[HSE12s] Bi2Au3KRb2 (R-3m), at 3 GPa: min. optical phonon freq. at Γ (imag. as negative) = 36.07 cm-1
[GGA-PBEsol] zinc-blende GaN (F-43m), -1.2% biaxial strain in the (110) plane: min. optical phonon freq. at Γ (imag. as negative) = 543.6 cm-1, relative permittivity εr (electronic contribution, averaged over directions) = 5.845, zero-frequency electronic refractive index (directional average) = 2.418 [experiment: unstrained GaN (cubic, F-43m): refractive index 2.312 (extrapolated to infinite wavelength); unstrained GaN (zinc blende, F-43m): electronic permittivity 5.35 (single crystal, 300 K)]